compound & symmetry & system & functional & remark & result \\
\hline
Ca2NbO4 & Pbca & - & r2SCANh & - & calculated minimum direct band gap 1.30 eV; density 4.20 g/cc; formation energy ΔEcp relative to the most competing phases 91 meV/atom \\
Na2BSO4F3 & P-1 & - & diffusion Monte Carlo on cohesion (with LDA's fixed nodes, against r2SCAN) & - & diffusion Monte Carlo correction to the cohesive energy -0.03 eV per atom \\
In2CuLiS4 & I-4 & - & AFQMC on cohesion (with the RPA's size correction) & - & atomisation energy per atom calculated with AFQMC 3.72 eV per atom; relative correlation contribution to the cohesive energy 39.9 % \\
RhFe5Ti6 & Cmmm & - & r2SCAN meta-GGA & - & ΔHf -0.3 eV per atom \\
Mn3Co4Al & Im-3m & double counting: fixed, bands: pbesol, kelvin: 600 & PBEsol+DMFT at 600 K with a fixed double counting & - & share of the density of states projected onto magnetic ions at the poorer gap edge in dynamical mean-field theory (0 if there is no gap or a wide band sets it) 0.00 % \\
LiGe2N3 & Cmc2_1 & - & r2SCAN meta-GGA & - & magnetization M 0.0 Bohr magnetons per atom \\
A15 PtNb3 & Pm-3n & - & r2SCAN meta-GGA & - & shear modulus 87 GPa; Young's modulus E 231 GPa \\
Zn2CdMgTe4 & I-4 & - & r2SCAN meta-GGA & - & density 5.14 g/cc; formation energy ΔEcp relative to the most competing phases 10 meV/atom; atomization energy per atom 2.53 eV per atom \\
GdLa3O & P4/mmm & - & r2SCAN meta-GGA & - & max. atomic moment 7.08 μ_B; Js 0.00 T; modulus of the electron spin polarization P(EF) 0.00 %; energy of the lowest non-ferromagnetic order relative to the ferromagnetic state -51 meV per magnetic atom \\
Al3AgAs2Te2 & P-4m2 & (001)-oriented surface & r2SCAN meta-GGA & may be polar & γ_surf 0.8 J/m2 \\
ZnRu5Si4 & R-3m & - & r2SCAN meta-GGA & - & density 9.09 g/cc; formation energy ΔEcp relative to the most competing phases -13 meV/atom; atomization energy per atom 5.75 eV per atom; N(EF) 0.25 per eV per atom \\
MnNa2O3 & C2/m & - & r2SCAN+U & - & ΔHf -1.9 eV per atom \\
SrTe2 & I4/mcm & - & G0W0 with the Bethe-Salpeter equation (from r2SCAN) & - & lowest direct exciton energy (G0W0+BSE) 2.21 eV; calculated binding energy of the exciton associated with the optical gap 0.20 eV \\
Ti6SiN4 & Cmcm & (130) surface & r2SCAN meta-GGA & - & E_vac − EF 3.5 eV \\
Hg2Ti5C3 & R-3m & - & r2SCAN+DMFT at 600 K with a fixed double counting, paramagnetic & - & DMFT gap in the paramagnetic phase 0.0 eV; m*/m_DFT from DMFT 1.11; maximum DMFT instantaneous local moment √⟨m_z²⟩ 1.56 μ_B; largest PM-state long-lived site magnetic moment along one axis calculated with DMFT 0.07 μ_B \\
TiCr3Cu2S8 & R-3m & - & r2SCAN meta-GGA & - & shear modulus 40 GPa; Young's modulus E 105 GPa \\